Calculated properties

ZnAlGaSe$_4$ (#82); r²SCAN; static dielectric constant 9.0
Be$_2$Zn$_3$CdTe$_6$ (#1); PBEsol; static dielectric constant 10.7
K$_2$AlInTe$_4$ (#121); PBEsol+D3(BJ); static dielectric constant 11.2
B2 CsCl; r²SCAN; static dielectric constant 7.4 [experiment: static permittivity 7.2 (table mostly at 300 K)]
Cd$_2$ZrTiO$_6$ (#146); PBEsol; static dielectric constant 29.5
CuAg$_3$I$_4$ (#215); PBEsol (remark: doubtful); static dielectric constant 7.5
Mg$_2$SiGeAs$_4$ (#82); PBEsol (remark: doubtful); static dielectric constant 13.5
Ba$_2$ZrTiO$_6$ (#99); PBEsol; static dielectric constant 52.8
Rb$_2$KTaO$_8$ (#121); PBEsol; static dielectric constant 9.6
In3GaO6 (R3); PBEsol; static dielectric constant 13.8
Sn$_3$GeS$_6$Se$_2$ (#1); r²SCAN; static dielectric constant 8.7
Cd$_4$S$_2$TeSe (#121); PBEsol (remark: doubtful); static dielectric constant 11.7